Computed values

Co/Pt(111) (single adatom, 3% biaxial tensile strain) by transition-state theory on PBEsol (remark: not checked against measurements) → k_hop per path along the easiest direction (T = 25 °C) 6.2e+06 s⁻¹, k_hop per path along the easiest direction (T = 100 °C) 9.4e+07 s⁻¹, k_hop per path along the easiest direction (T = 250 °C) 2.1e+09 s⁻¹, k_hop per path along the easiest direction (T = 400 °C) 1.2e+10 s⁻¹
amorphous MgSiO3, reaction Si-O + HCl → Si-Cl + H-O of one molecule with one Si-O bond, at one 1.62 Å bond picked for a low product, with the attacked Si bonded to 4 O, and the leaving O to 1 Si and 2 Mg at angles of 93° and 145° to the bond by PBE0-D3(BJ) on r2SCAN+rVV10 geometries (remark: a learned potential made the glass) → calculated Γ-point band gap of the cell before the molecule is introduced 6.20 eV
0.25 ML O(hcp)/Ru(0001)-(2×2), N atom (bonded to H and 2 C, and to Ru of the surface; donating an H bond to O) of intact adsorbed HNEt2, θ = 0.99 nm⁻² by RPBE ΔSCF on r2SCAN+rVV10 geometries (remark: its lab check passed, but had no case like this) → N 1s core-level binding energy (CLBE, Fermi-level reference, aligned to one measured peak) 399.32 eV
SiO2 on (110)-oriented Si, Si atom (bonded to 3 Si at 2.35 to 2.42 Å; 3.5 Å from the defect's centre; 6.8 Å into the Si from the other interface) at a Si vacancy (charge -2; 8.6 Å into the Si from the interface) in a stack by HSE06 (remark: one small model of the interface) → IAO-derived net atomic charge q(Si) in the ground state -0.15 e
B4 ZnO, iron-for-zinc substitution, total magnetization (μB): 5 for q = +1, 4 for q = 0 by HSE06 → ε(+/0) − Ev 2.50 eV, Ec − ε(+/0) 0.04 eV; vs experiment: ZnO (P63mc): defect level below the conduction band 1.4 eV (single crystal, for Fe, deep donor, Fe3+ to conduction band, optical ionisation threshold), defect level below the conduction band 0.2 eV (for Fe, donor, Fe on Zn site, E2 level, apparent energy lowered by electric field, DLTS)
gaseous AlCl2(NHtBu), name: (tert-butylamido)dichloroaluminium by binary-encounter-Bethe (BEB) theory on G0W0 levels//ωB97X-D3(BJ) (remark: this method missed its lab check) → peak electron-impact total ionization cross section (TICS) 23.2 Å²
SiH2Cl2* → SiHCl2* + H* on Si-terminated PtSi(011) (b < a < c) with 17.7 Pt nm⁻² preadsorbed, simulation cell of 1.58 nm² in the surface plane by r2SCAN+rVV10//rev-vdW-DF2 (remark: the same calculation in rev-vdW-DF2 missed its lab check on clean surfaces' barriers; an adsorbed state may be short-lived) → reverse activation energy relative to the separately adsorbed products 1.37 eV
a-In–Ga–Zn–O with cation ratio In:Ga:Zn = 3:1:2, Zn atom (bonded to 4 O; 3.32 Å from the defect) at an O vacancy with one H 2.1 Å away (charge -1; as H on metal; the missing O was bonded to 3 In; the metals nearest to the vacant site are In at 1.8 Å, In at 2.1 Å, In at 2.5 Å, In at 3.7 Å and In at 3.7 Å) by r2SCAN (remark: not checked against measurements; a learned potential made the glass; the structure isn't a minimum in HSE06; it may ionize in a larger cell; metals trap two of the electrons, and in HSE06 such forms are almost never as stable as charge +1; without the cell's charged background, about 0.2 eV higher per unit of positive charge; with the core hole its sign may differ) → initial-state ΔBE(Zn 1s) vs. the Zn mean in the defect-free film 0.48 eV, initial-state zinc 1s core-electron binding energy minus that of the same atom without the defect 0.12 eV